DFT results

PbMn2F6 in P-31m, ferromagnetically ordered
functional: SCAN+rVV10
largest spin moment on one atom: 4.596 μB